Simulation summary

## amorphous SiO₂ with 4.1 OH/nm², reaction O-H* + GaCl3 → O-GaCl2* + HCl at a full inhibitor layer of (dimethylamino)trimethylsilane (bound by SiMe3(NMe2) + H* → SiC3H9* + C2H7N; 2.8 per nm²), less one molecule per cell,, 1.45 nm² periodic slab, gas held at 10 Pa
transition-state theory on r2SCAN+rVV10 results
remark: not checked against measurements; one patch of a glass that a learned potential made; the slab has a lower form; with estimated vibrations
log10 of the rate constant of desorption of the gaseous product in s⁻¹ (250 °C): 11.9
log10 of the reaction probability per collision (250 °C): -1.7

## amorphous HfO₂ slab terminated by 6.7 F per nm², reaction [C4H9S]* + MoCl5 → Cl* + [C4H9S]MoCl4 at a full inhibitor layer of butanethiol (bound by BuSH + F* → C4H9S* + HF; 4.2 per nm²), less one molecule per cell,, 1.19 nm² periodic slab, gas held at 10 Pa
transition-state theory on HSE06-D3(BJ)//r2SCAN+rVV10 results
remark: not checked against measurements; one patch of a glass that a learned potential made; the slab has a lower form; with estimated vibrations
log10 of the rate constant of desorption of the gaseous product in s⁻¹ (400 °C): 10.5